Computed values

formula, space group, case, method, remark, defect formation energy [eV]
trigonal CoCu3In6, P3m1, "Cu_{i}^0, 30-atom supercell, referenced to the pure elements", HSE06, doubtful: it includes the strain energy of another functional's geometry, 0.7
trigonal Ge5Si5C2, P3m1, "Si_{C}^0 (4-fold site), 36-atom supercell, referenced to the pure elements", PBEsol, doubtful, -2.2
monoclinic LiOsCl6, C2/m, "Cl_{Li}^0, 32-atom supercell, referenced to the pure elements", rVV10, -, 4.4
hexagonal CaYNi2As2, P63/mmc, "Y_{Ca}^0, 36-atom supercell, referenced to the pure elements", PET-OMat-S (machine-learned potential), -, -0.6
Nb2Mo4IrAl, Pm, "neutral Ir-on-Nb antisite (site 1 of 2), 32-atom cell, from the pure elements", PBEsol, -, -0.2
trigonal Sn2Ge2S3Se5, P3m1, "S_{Sn}^0 (next to 3 S and 3 Se), 36-atom supercell, referenced to the pure elements", LDA, -, 1.6
triclinic GeSi12C3, P1, "V_{Si}^0 (site 9 of 12), 32-atom supercell, referenced to the pure elements", HSE06, doubtful: it includes the strain energy of another functional's geometry, 1.2
Zn8S3Se2Te3, Pm, "neutral Te vacancy (site 3 of 3), 32-atom cell, from the pure elements", HSE06, doubtful: it includes the strain energy of another functional's geometry, 2.7
monoclinic NbPt7, C2/m, "H_{i}^0, 32-atom cell, Pt-rich growth conditions", BEEF-vdW, doubtful: it includes the strain energy of another functional's geometry, 0.9
LaSc2Ga2, I4/mmm, "neutral La vacancy, 25-atom cell, from the pure elements", PBEsol, -, 4.4
Sb2SnSe5, P1, "neutral Se-on-Sb antisite (site 1 of 2), 32-atom cell, from the pure elements", MACE-MPA-0+D3(BJ) (machine-learned potential), -, 1.0
tetragonal In2Al3Sb5, I-4m2, "Al_{Sb}^0 (site 1 of 3), 30-atom supercell, referenced to the pure elements", r2SCAN+rVV10, -, 2.8
VAl4O7, Cmcm, "neutral O vacancy (site 3 of 3), 24-atom cell, from the pure elements", PBEsol, -, 5.8
rhombohedral NaLi2InF6, R3, "V_{Li}^0 (site 2 of 2), 40-atom supercell, referenced to the pure elements", r2SCAN+D3(BJ), -, 7.7
tetragonal Sr8ZnBi5, I-4, "Bi_{i}^0, 28-atom supercell, referenced to the pure elements", SevenNet-0 (machine-learned potential), doubtful: a label or description may not fit the structure that was computed, -1.2
cubic CrCu7, Fm-3m, "V_{Cr}^0, 32-atom cell, Cu-rich growth conditions", r²SCAN, -, 1.3
tetragonal SrMg2N2, P4mm, "N_{i}^0, 30-atom supercell, referenced to the pure elements", PBEsol+D3, doubtful: it includes the strain energy of another functional's geometry, 0.3
trigonal MgZnAl, P31m, "V_{Zn}^0 (next to 6 Al and 3 Mg), 27-atom supercell, referenced to the pure elements", r²SCAN, -, 1.0
tetragonal Hf3ZrMn2, P4/mmm, "Hf_{i}^0, 24-atom supercell, referenced to the pure elements", PBEsol, -, 5.2
tetragonal Sr8AuAs5, I-4, "V_{As}^0 (site 2 of 2), 28-atom supercell, referenced to the pure elements", r²SCAN, -, 3.5
trigonal GaAl5N6, P3m1, "Al_{Ga}^0, 48-atom supercell, referenced to the pure elements", PET-OMat-S+D3(BJ) (machine-learned potential), -, -1.9
triclinic Pt2GeSi2, P-1, "V_{Pt}^0 (9-fold site), 30-atom supercell, referenced to the pure elements", r2SCAN+D3(BJ), doubtful: it includes the strain energy of another functional's geometry, 2.9
trigonal TiNbWN3, P3m1, "Ti_{W}^0, 24-atom supercell, referenced to the pure elements", r²SCAN, -, -3.1
trigonal TiV3In2C2, P3m1, "In_{Ti}^0, 32-atom supercell, referenced to the pure elements", PET-MAD-S 1.6 (machine-learned potential), -, 3.9
monoclinic Hf3Pd4Ge2Si2, C2/m, "O_{i}^0, 33-atom supercell, referenced to the pure elements", HSE06, doubtful: it includes the strain energy of another functional's geometry, -1.9
monoclinic nickel metasilicate, C2/c, "V_{O}^0 (site 1 of 3), 40-atom supercell, referenced to the pure elements", PBEsol, -, 4.1
monoclinic Ge15Si, Cm, "Si_{Ge}^0 (site 14 of 15), 64-atom cell, Ge-rich growth conditions", PBEsol, doubtful: it relaxed to a cell whose proportions differ from the given one's by over 8%, -0.2
cubic Cu7BiO12, Im-3, "V_{Cu}^0 (6-fold site), 40-atom supercell, referenced to the pure elements", PET-OMat-S (machine-learned potential), -, 3.0
hexagonal VCo7, P-6m2, "neutral vanadium-on-Co antisite defect (site 2 of 3), 24-atom cell, V-rich growth conditions", PET-OMat-S (machine-learned potential), -, -0.1
monoclinic InGa2P3, P2, "V_{P}^0 (next to 3 Ga and 1 In), 24-atom supercell, referenced to the pure elements", HSE06, doubtful: it includes the strain energy of another functional's geometry, 3.1
NbO-type molybdenum mononitride, -, "V_{N}^0, 24-atom cell, Mo-rich growth conditions", r2SCAN+SOC, -, 1.8
cubic SrCa3Pt, Pm-3m, "Sr_{Pt}^0, 40-atom supercell, referenced to the pure elements", vdW-DF-cx, doubtful: it includes the strain energy of another functional's geometry, 4.3